DFT results

crystal & symmetry & case & theory & remark & ⁶⁹Ga isotropic hyperfine coupling [MHz] & ⁶⁹Ga anisotropic hyperfine parameter b (A∥ = a + 2b) [MHz] \\
\hline
wurtzite GaN & P63mc & Fe on Ga's site next to Li on Ga's site, charge 0, spin 5/2, about C1 symmetry, nucleus: Ga with 4 N at 1.94 to 1.95 Å, 3.21 Å from the atom with the most spin & PBEsol on HSE06 geometries & the ground state is unsure; may be spin-contaminated; not a gapped ground state in this method; the isotropic part lacks core polarization & 17.1 & 2.37 \\
beta-Ga2O3 & C2/m, no. 12 & defect pair of Ga-site Zn and a H interstitial defect, charge +1, spin 1/2, on the Ga site with 4 O at a mean 1.84 Å, about C1 symmetry, nucleus: Ga with 6 O at 1.92 to 2.06 Å, 2.04 Å from the atom with the most spin & HSE06 & the isotropic part lacks core polarization & -46.4 & -0.18 \\